Relaxed structures from a DFT study of Sc in place of Zn at the 180° domain wall on (21-30) in wurtzite ZnO

They can include metastable forms and reference structures, such as a clean host or a free molecule. Learned potentials proposed many of the starting structures, and made any amorphous part.

The defect with the wall at one place (O108ScZn107, charge +1), relaxed in r2SCAN+rVV10:
216
Lattice="10.3901 0 0 0 8.5351 0 -0.0003 3.0373 28.6637" pbc="T T T"
O 2.874 0.244 0.392
O 8.068 0.243 0.392
Zn 4.902 0.252 0.399
Zn 10.096 0.251 0.398
O 0.276 2.061 0.753
Zn 2.304 2.051 0.757
O 5.471 2.062 0.754
Zn 7.499 2.051 0.758
O 2.874 5.737 1.464
Zn 4.9 5.738 1.473
O 8.068 5.736 1.465
Zn 10.093 5.738 1.471
O 0.298 7.561 1.795
Zn 2.271 7.557 1.781
O 5.494 7.562 1.797
Zn 7.467 7.558 1.783
O 2.895 2.685 2.504
Zn 4.865 2.684 2.493
O 8.089 2.685 2.506
Zn 10.059 2.683 2.491
Zn 2.269 4.512 2.843
Zn 7.464 4.512 2.846
O 0.298 4.507 2.857
O 5.493 4.508 2.861
Zn 10.055 8.173 3.549
O 2.892 8.173 3.554
Zn 4.861 8.174 3.551
O 8.086 8.172 3.557
O 0.294 1.463 3.908
Zn 2.264 1.462 3.901
O 5.489 1.465 3.912
Zn 7.459 1.462 3.904
O 2.891 5.122 4.614
Zn 4.861 5.122 4.61
O 8.085 5.121 4.62
Zn 10.055 5.121 4.605
Zn 2.265 6.951 4.947
O 0.293 6.949 4.961
O 5.488 6.951 4.963
Zn 7.46 6.951 4.952
O 2.889 2.074 5.669
Zn 4.861 2.073 5.659
O 8.083 2.074 5.674
Zn 10.054 2.07 5.654
O 0.291 3.898 6.017
Zn 2.263 3.901 6.002
O 5.486 3.901 6.024
Zn 7.456 3.902 6.011
O 2.886 7.56 6.721
Zn 4.858 7.561 6.71
O 8.081 7.56 6.728
Zn 10.052 7.557 6.706
O 0.288 0.849 7.073
Zn 2.26 0.852 7.057
O 5.482 0.853 7.081
Zn 7.453 0.852 7.064
O 2.884 4.514 7.775
Zn 4.855 4.515 7.766
O 8.076 4.513 7.789
Zn 10.046 4.513 7.752
O 0.284 6.336 8.132
Zn 2.256 6.34 8.109
O 5.478 6.343 8.135
Zn 7.449 6.342 8.118
O 2.877 1.464 8.835
Zn 4.849 1.465 8.822
O 8.072 1.463 8.844
Zn 10.041 1.459 8.809
O 0.279 3.288 9.177
Zn 2.253 3.292 9.154
O 5.472 3.294 9.193
Zn 7.44 3.291 9.17
O 2.872 6.948 9.887
Zn 10.039 6.947 9.867
Zn 4.844 6.955 9.875
O 8.069 6.95 9.9
O 0.276 8.775 10.237
Zn 2.25 8.774 10.217
Zn 7.435 8.776 10.229
O 5.467 8.783 10.252
O 2.86 3.912 10.934
Zn 4.834 3.916 10.926
Zn 10.023 3.924 10.882
O 8.06 3.898 10.96
O 0.262 5.733 11.315
Zn 2.238 5.74 11.28
O 5.462 5.736 11.303
Zn 7.43 5.733 11.287
O 2.86 9.381 12
Zn 4.836 9.382 11.998
O 8.056 9.397 12.014
Zn 10.021 9.364 11.961
O 0.267 2.686 12.332
Zn 2.278 2.673 12.301
Zn 7.379 2.675 12.318
O 5.426 2.694 12.368
Zn 4.831 6.355 13.045
Zn 10.023 6.402 13.037
O 8.059 6.328 13.067
O 2.856 6.351 13.051
O 0.262 8.208 13.425
Zn 2.238 8.177 13.409
O 5.462 8.174 13.419
Zn 7.427 8.161 13.404
O 2.783 3.298 14.111
Zn 4.786 3.301 14.12
O 8.072 3.292 14.111
Sc 10.071 3.305 14.125
O 5.434 5.12 14.467
Zn 7.389 5.144 14.481
O 0.276 5.168 14.479
Zn 2.289 5.168 14.487
O 2.874 8.765 15.175
Zn 4.852 8.775 15.191
O 8.069 8.78 15.166
Zn 10.036 8.761 15.214
Zn 2.356 2.048 15.549
Zn 7.412 2.04 15.502
O 0.264 2.07 15.539
O 5.405 2.087 15.511
O 2.857 5.739 16.235
O 8.064 5.73 16.205
Zn 4.892 5.765 16.236
Zn 10.085 5.798 16.269
Zn 7.49 7.544 16.58
O 0.279 7.587 16.602
Zn 2.313 7.556 16.605
O 5.466 7.571 16.583
O 7.524 2.67 17.344
Zn 0.344 2.69 17.446
O 2.351 2.673 17.379
Zn 5.494 2.696 17.398
O 4.938 4.51 17.729
Zn 8.094 4.475 17.739
O 10.131 4.499 17.718
Zn 2.918 4.489 17.762
O 2.345 8.172 18.448
O 7.542 8.165 18.426
Zn 0.325 8.182 18.492
Zn 5.518 8.174 18.469
Zn 2.955 9.986 18.8
O 4.922 9.998 18.776
Zn 8.128 9.991 18.765
O 10.103 9.999 18.786
Zn 0.343 5.12 19.49
O 2.313 5.119 19.483
Zn 5.547 5.123 19.492
O 7.518 5.117 19.468
O 4.916 6.945 19.835
Zn 8.136 6.946 19.838
O 10.108 6.941 19.839
Zn 2.946 6.943 19.85
O 2.316 10.607 20.537
O 7.516 10.604 20.522
Zn 0.346 10.609 20.569
Zn 5.548 10.61 20.557
Zn 2.945 3.897 20.904
O 4.915 3.901 20.881
Zn 8.138 3.895 20.895
O 10.108 3.9 20.882
Zn 0.346 7.553 21.615
O 2.315 7.555 21.594
Zn 5.541 7.557 21.611
O 7.511 7.553 21.586
O 4.912 9.385 21.939
Zn 8.133 9.383 21.947
O 10.105 9.38 21.944
Zn 2.94 9.383 21.956
O 2.313 4.509 22.645
O 7.508 4.507 22.639
Zn 0.342 4.507 22.657
Zn 5.537 4.507 22.655
Zn 2.94 6.335 23.012
O 4.91 6.334 22.997
Zn 8.133 6.334 23.006
O 10.104 6.332 23
Zn 0.339 9.991 23.718
O 2.311 9.992 23.705
Zn 5.535 9.992 23.715
O 7.507 9.991 23.698
O 4.91 3.286 24.047
O 10.104 3.285 24.047
Zn 2.94 3.285 24.056
Zn 8.134 3.285 24.052
Zn 0.341 6.944 24.766
O 2.311 6.943 24.76
Zn 5.537 6.945 24.765
O 7.506 6.942 24.756
Zn 2.94 8.768 25.114
O 4.91 8.77 25.109
Zn 8.134 8.768 25.11
O 10.104 8.768 25.111
Zn 0.337 3.894 25.818
O 2.308 3.899 25.806
Zn 5.533 3.894 25.818
O 7.504 3.898 25.803
Zn 2.937 5.722 26.174
O 4.908 5.72 26.162
Zn 8.131 5.722 26.172
O 10.102 5.719 26.163
Zn 0.335 9.384 26.883
O 2.309 9.38 26.87
Zn 5.531 9.384 26.882
O 7.504 9.38 26.868
Zn 2.904 11.204 27.191
O 4.929 11.205 27.2
Zn 8.098 11.204 27.19
O 10.123 11.204 27.2
O 2.331 6.345 27.914
O 7.527 6.344 27.913
Zn 0.303 6.355 27.908
Zn 5.499 6.355 27.909
Zn 2.902 8.155 28.265
O 4.93 8.163 28.273
Zn 8.096 8.155 28.265
O 10.123 8.162 28.273

The defect with the wall at one place (O108ScZn107, charge +1), relaxed in r2SCAN+rVV10:
216
Lattice="10.3901 0 0 0 8.5351 0 -0.0003 3.0373 28.6637" pbc="T T T"
O 2.875 0.244 0.392
O 8.069 0.243 0.393
Zn 4.903 0.253 0.4
Zn 10.097 0.253 0.399
O 0.277 2.062 0.751
Zn 2.305 2.051 0.755
O 5.472 2.063 0.752
Zn 7.5 2.051 0.756
O 2.875 5.738 1.464
Zn 4.901 5.739 1.474
O 8.069 5.737 1.466
Zn 10.094 5.739 1.472
O 0.299 7.562 1.796
Zn 2.272 7.558 1.781
O 5.495 7.563 1.797
Zn 7.467 7.558 1.783
O 2.895 2.687 2.502
Zn 4.866 2.686 2.491
O 8.09 2.686 2.504
Zn 10.06 2.685 2.489
Zn 2.27 4.512 2.842
Zn 7.465 4.513 2.847
O 0.299 4.508 2.857
O 5.494 4.508 2.861
Zn 10.056 8.175 3.549
O 2.892 8.174 3.553
Zn 4.862 8.176 3.551
O 8.087 8.174 3.557
O 0.295 1.465 3.905
Zn 2.265 1.463 3.898
O 5.49 1.466 3.909
Zn 7.46 1.464 3.902
O 2.892 5.123 4.613
Zn 4.861 5.124 4.61
O 8.086 5.122 4.619
Zn 10.055 5.123 4.604
Zn 2.266 6.952 4.946
O 0.293 6.95 4.96
O 5.489 6.952 4.963
Zn 7.46 6.952 4.951
O 2.89 2.076 5.665
Zn 4.861 2.075 5.656
O 8.084 2.076 5.672
Zn 10.054 2.073 5.651
O 0.291 3.899 6.016
Zn 2.263 3.902 6.002
O 5.486 3.902 6.024
Zn 7.456 3.903 6.011
O 2.886 7.562 6.72
Zn 4.858 7.562 6.709
O 8.081 7.561 6.727
Zn 10.052 7.559 6.705
O 0.288 0.851 7.07
Zn 2.26 0.854 7.053
O 5.482 0.855 7.077
Zn 7.452 0.854 7.061
O 2.883 4.515 7.774
Zn 4.854 4.516 7.766
O 8.075 4.514 7.789
Zn 10.045 4.514 7.751
O 0.283 6.338 8.13
Zn 2.255 6.341 8.107
O 5.477 6.343 8.134
Zn 7.447 6.344 8.118
O 2.876 1.467 8.83
Zn 4.848 1.467 8.818
O 8.07 1.467 8.841
Zn 10.039 1.462 8.804
O 0.277 3.291 9.177
Zn 2.251 3.293 9.155
O 5.47 3.295 9.194
Zn 7.438 3.293 9.172
O 2.869 6.949 9.887
Zn 10.036 6.947 9.866
Zn 4.841 6.954 9.875
O 8.066 6.951 9.9
O 0.273 8.777 10.231
Zn 2.247 8.776 10.21
O 5.464 8.784 10.246
Zn 7.432 8.779 10.224
O 2.857 3.913 10.935
Zn 4.832 3.916 10.927
Zn 10.018 3.928 10.881
O 8.055 3.9 10.964
O 0.257 5.736 11.316
Zn 2.235 5.741 11.28
O 5.458 5.738 11.306
Zn 7.426 5.737 11.289
O 2.855 9.384 11.992
Zn 4.83 9.383 11.989
O 8.051 9.4 12.008
Zn 10.015 9.367 11.954
O 0.261 2.688 12.332
Zn 2.276 2.676 12.306
Zn 7.375 2.677 12.326
O 5.42 2.692 12.37
Zn 10.018 6.4 13.041
O 8.053 6.334 13.071
O 2.85 6.351 13.054
Zn 4.827 6.351 13.052
O 0.256 8.212 13.418
Zn 2.234 8.181 13.401
O 5.454 8.176 13.411
Zn 7.42 8.171 13.401
O 2.773 3.29 14.117
Zn 4.775 3.298 14.119
O 8.065 3.29 14.116
Sc 10.061 3.305 14.121
O 5.424 5.116 14.471
Zn 7.377 5.141 14.471
O 0.265 5.164 14.48
Zn 2.277 5.163 14.48
Zn 10.025 8.747 15.205
O 2.866 8.77 15.165
Zn 4.842 8.773 15.18
O 8.06 8.789 15.162
O 5.435 2.086 15.518
Zn 2.289 2.045 15.575
O 0.276 2.067 15.553
Zn 7.39 2.054 15.561
O 2.878 5.728 16.241
O 8.072 5.717 16.214
Zn 4.855 5.741 16.267
Zn 10.038 5.772 16.304
Zn 7.475 7.547 16.557
O 0.272 7.572 16.587
Zn 2.305 7.555 16.581
O 5.454 7.563 16.567
O 2.859 2.686 17.296
Zn 4.893 2.712 17.298
O 8.07 2.684 17.263
Zn 10.096 2.71 17.346
O 0.276 4.52 17.636
O 5.469 4.518 17.64
Zn 7.495 4.495 17.641
Zn 2.312 4.503 17.655
O 2.347 8.162 18.429
Zn 5.51 8.174 18.447
O 7.538 8.154 18.409
Zn 0.326 8.179 18.471
Zn 2.922 9.964 18.825
O 4.945 9.988 18.785
Zn 8.094 9.961 18.803
O 10.126 9.982 18.805
Zn 0.325 5.127 19.533
O 2.343 5.12 19.498
Zn 5.52 5.126 19.525
O 7.544 5.116 19.485
Zn 2.95 6.94 19.84
O 4.921 6.948 19.828
Zn 8.137 6.94 19.828
O 10.111 6.946 19.833
O 2.32 10.604 20.546
O 7.515 10.602 20.533
Zn 0.35 10.604 20.565
Zn 5.545 10.605 20.55
Zn 2.948 3.897 20.901
O 4.918 3.894 20.889
Zn 8.139 3.895 20.893
O 10.111 3.893 20.891
Zn 0.35 7.558 21.612
O 2.32 7.557 21.588
Zn 5.547 7.56 21.607
O 7.516 7.555 21.58
O 4.917 9.385 21.944
Zn 2.947 9.379 21.965
Zn 8.139 9.38 21.957
O 10.11 9.382 21.951
O 2.317 4.506 22.648
O 7.513 4.505 22.642
Zn 0.348 4.506 22.666
Zn 5.544 4.506 22.663
Zn 2.943 6.334 23.005
O 4.915 6.334 22.992
Zn 8.136 6.334 23
O 10.108 6.332 22.995
Zn 0.343 9.991 23.723
O 2.315 9.992 23.709
Zn 5.539 9.992 23.718
O 7.51 9.991 23.704
Zn 2.944 3.285 24.059
O 4.913 3.286 24.051
Zn 8.138 3.285 24.056
O 10.107 3.285 24.053
Zn 0.344 6.944 24.763
O 2.315 6.942 24.755
Zn 5.54 6.944 24.761
O 7.51 6.941 24.752
Zn 2.943 8.766 25.117
O 4.913 8.768 25.111
Zn 8.137 8.766 25.114
O 10.107 8.767 25.114
Zn 0.34 3.895 25.823
O 2.311 3.899 25.809
Zn 5.536 3.895 25.822
O 7.506 3.899 25.807
Zn 2.939 5.722 26.172
O 4.91 5.722 26.16
Zn 8.134 5.723 26.17
O 10.104 5.721 26.161
Zn 0.338 9.384 26.884
O 2.311 9.38 26.871
Zn 5.533 9.384 26.883
O 7.506 9.379 26.869
Zn 2.906 11.203 27.192
O 4.931 11.204 27.202
Zn 8.1 11.203 27.192
O 10.125 11.204 27.202
O 2.333 6.345 27.911
O 7.528 6.344 27.912
Zn 0.305 6.356 27.907
Zn 5.501 6.356 27.907
Zn 2.904 8.154 28.266
O 4.932 8.163 28.274
Zn 8.097 8.154 28.266
O 10.125 8.163 28.274
